MgMnSe2 (P-4m2) ((001)-plane biaxial strain: -1%) was studied in DFT-LDA, where its CBM effective mass equals 1.78 m₀. Within DFT (PBEsol), ZrRuCoMg (F-43m) is found to have an electronic density of states near the Fermi level (within about 0.2 eV) of 0.802 states/eV per atom, an average Fermi velocity of 3.617 10⁵ m/s, a VRH shear modulus G of 69.97 GPa, a polycrystalline Young's modulus (Hill) of 182.3 GPa, an elastic stiffness constant C11 of 245.1 GPa and an elastic stiffness constant C12 of 108.5 GPa. InTi4NiSe8 (F-43m) (same cell size and shape as InCr4NiSe8) was studied in DFT (PBEsol), where its average nearest-neighbor distance equals 2.406 Å and its average distance from the Ti site to its 6 nearest neighbors equals 2.559 Å. Within vdW-DF2, LiSbS (P21/m) (remark: without LO-TO splitting) is found to have a top zone-centre optical mode of 343 cm^-1. Within r2SCAN meta-GGA, Ba3ZnSe4 (R-3c) is found to have a strong-absorption onset (α = 10 μm⁻¹) of 3.377 eV, a reflectance at 589 nm of 18.52 %, an optical constant n at 589 nm of 2.511, an extinction coefficient at 589 nm of 0.001, an optical constant n at 193 nm of 2.087 and an extinction coefficient at 193 nm of 1.996. Sc2TiInO6 (R3) (same cell size and shape as Sc2TiBiO6) was studied in DFT-LDA, where its electronic density of states near the Fermi level (within about 0.2 eV) equals 0.449 states/eV per atom. Within HSE06@PBE, RbTaF6 (Cmme) (under an applied pressure of 2.5 GPa) is found to have a theoretical bandgap of 6.92 eV. Nb3Ru2Mo2 (R-3m) was studied in optB88-vdW, where its theoretical bandgap equals 0.00 eV. ordered LiIn0.5Ga0.5Se2 (I-42m) was studied in DFT (PBEsol), where its crystallographic density D_x equals 4.584 g/cc, its average nearest-neighbor distance equals 2.503 Å, its length of lattice vector a equals 5.889 Å, its cell parameter along the c axis equals 10.74 Å and its average distance from the Li site to its 3 nearest neighbors equals 2.552 Å. SrCu2GeS4 (P3221) was studied in MACE-MPA-0+D3(BJ) (machine-learned potential), where its enthalpy of formation equals -0.89 eV per atom. Ti3RuCoCu (P4mm) was studied in MS-PBEl, where its theoretical bandgap equals 0.00 eV. BaCrMoO6 (Cm) was studied in HSE06 hybrid DFT, where its total magnetic moment per atom equals 0.22 Bohr magnetons per atom. VSe2 (P-3m1) (spins alternating (0001) planes) was studied in HSE06+D3(BJ), where its largest on-site spin moment equals 1.566 μB. BaBiF6 (R-3m) (under an applied pressure of 2 GPa) was studied in optB88-vdW, where its volume per atom equals 16.0 Å³ per atom. MnBi2S4 (C2/m) (collinear AFM, moments changing sign from one (001) plane to the next) was studied in GW (G0W0 from r²SCAN), where its theoretical bandgap equals 1.59 eV. SnCl2F (I4/mmm) was studied in r2SCAN meta-GGA, where its CBM effective mass equals 0.30 m₀.